Crystal; Symmetry; Method; Energy of mixing from Ge and Sn in the Fd-3m structure [meV/atom]
SnGe3; P-4m2; PET-MAD-S 1.6 (machine-learned potential); 40.53
ordered Sn0.5Ge0.5; I-4m2; GFN1-xTB (tight binding); -189.3